DFT results

| crystal | system | functional | remark | result |
|---|---|---|---|---|
| reaction Si3H8* → SiH3SiH2SiH2* + H* on Si-terminated PtSi(011) (axes b < a < c) precovered with 3.8 CH2CHCH2 per nm² | slab area 1.58 × 10⁻¹⁴ cm² per cell | rev-vdW-DF2 | the saddle has no imaginary mode on a rigid slab | silicon-hydrogen distance in the activated complex (bond being broken) 1.79 Å; Bader charge on the adsorbate in the transition state (net) 0.11 e; ZPE correction to the forward barrier -0.04 eV |
| the reaction SiH3* → SiH2* + H* on Si-terminated HfSi(210) (axes b < c < a) | - | rev-vdW-DF2 | - | silicon-hydrogen distance in the activated complex (bond being broken) 1.98 Å; modulus of the imaginary harmonic frequency of the transition structure on a rigid slab 550 cm⁻¹; Bader charge on the adsorbate in the transition state (net) -0.71 e; ZPE correction to the forward barrier -0.08 eV |